Calculated properties

formula; symmetry; method; remark; UN2–WN2 mixing energy (Fm-3m endmembers as reference) [meV/atom]
UW3N8; Pm-3m; r2SCAN meta-GGA; doubtful: the cell and its end members may not have kept one structure; 54.59